At the r2SCAN+rVV10 with HSE06 band edges level, the monolayer HfS2/1T-TaSe2 interface (remark: this method failed a lab check: a barrier's change between two contacts, against spectra) shows an n-SBH of 0.326 eV and a p-SBH of 1.73 eV.
At the r2SCAN+rVV10 with HSE06 band edges level, P4/mmm MnPd(001) on P21/c Ca3WO6(001) (remark: this method failed a lab check: a barrier's change between two metals on one substrate) shows an n-SBH of 0.317 eV and a p-SBH of 4.30 eV.
According to r2SCAN with HSE06 band edges, the InGaP2(001)–Ti interface (remark: this method failed a lab check: a barrier's change between two contacts on one III–V crystal; this method failed a lab check: a barrier's change between two nitrides or other such compounds on Si or Ge) has an n-SBH of 0.719 eV and a p-SBH of 1.01 eV.
According to r2SCAN+rVV10 with HSE06 band edges, Fm-3m Pt(110) on Fddd Ag2SO4(111), fit 4 (remark: this method failed a lab check: a barrier's change between two metals on one substrate) has an n-SBH of 1.86 eV and a p-SBH of 1.30 eV.